First-principles data

Formula	Symmetry	System	Method	Result
Rh	Fm-3m	H-N pair (interstitial H and interstitial N), 108-site supercell, 2.80 Å apart, sharing 2 host neighbours, H beside 6 Rh, N beside 6 Rh	r2SCAN meta-GGA	change in the relaxation volume on pairing 0.0 Å³; largest displacement of a host atom 0.11 Å; Bader charge of H -0.08 e; shortest H-Rh distance 1.90 Å; Bader charge of N -0.88 e; shortest N-Rh distance 1.99 Å
RuAl	Pm-3m	C-C pair (interstitial C), CsCl type structure, 108-site supercell, 3.64 Å apart, sharing 1 host neighbour, each C beside 2 Al and 4 Ru	r2SCAN meta-GGA	change in the relaxation volume on pairing 0.0 Å³; largest displacement of a host atom 0.44 Å; Bader charge of C -1.54 e; shortest C-Al distance 1.92 Å
NiSi	Pnma	interstitial-substitutional H-O pair, with O replacing Ni and displaced from the ideal lattice site,, MnP structure type, 96 lattice sites, pair separation 2.53 Å, no common host nearest neighbours, H with 1 Si and 2 Ni nearest neighbours, O with 3 Si nearest neighbours	r2SCAN meta-GGA	change in the relaxation volume on pairing -1.0 Å³; largest displacement of a host atom 0.29 Å; Bader charge of H -0.42 e; shortest H-Si distance 1.70 Å; Bader charge of O -1.73 e; shortest O-Si distance 1.74 Å